rVV10 gives C₂H₇N₃S₂ in P1̄ (under 3 GPa pressure) (remark: doubtful: the cell may not be fully relaxed) a mean electron effective mass of 1.70 m_e.

DFT-LDA predicts that wurtzite AlP in P6₃mc (-2.25% biaxial strain parallel to (0001)) (remark: doubtful) has a mean electron effective mass of 0.33 m_e.

r2SCAN meta-GGA predicts that CsBrF₆ in R3̄m (ε = +3% along [0001], all other strain components zero) (remark: doubtful) has a mean electron effective mass of 1.95 m_e.

r2SCAN meta-GGA gives ordered Rb₀.₅K₀.₅ClF₆ in R3̄ (under biaxial strain of +2% in the (112̄0) plane, other dimensions fixed) (remark: doubtful: two programs disagree under PBEsol) a mean electron effective mass of 4.81 m_e.

HSEsol predicts that BeCaPH in P3m1 has a mean electron effective mass of 0.52 m_e.

r2SCAN meta-GGA predicts that Cd₄PbSe₅ in Imm2 (-4.5% strain applied along the [001] axis) has a mean electron effective mass of 0.53 m_e.

AM05 predicts that BiK₅O₅ in C2/m has a mean electron effective mass of 0.51 m_e.

optB88-vdW predicts that ordered Cd₀.₄Mg₀.₆S₀.₆Se₀.₄ in Imm2 (under biaxial strain of +1.6% in the (010) plane, other dimensions fixed) has a mean electron effective mass of 0.19 m_e.

DFT (PBEsol) gives wurtzstannite ZnCu₂GeS₄ (+1.6% strain applied along the [010] axis) a mean electron effective mass of 0.13 m_e.

HSE06+D3 gives C₅H₁₃O₃P in P2₁/c a mean electron effective mass of 0.66 m_e.

vdW-DF-C09 predicts that Hg₂PbMg₂Te₅ in R3m has a mean electron effective mass of 0.07 m_e.

SG4 gives SnGa₂GeO₇ in Cm a mean electron effective mass of 0.24 m_e.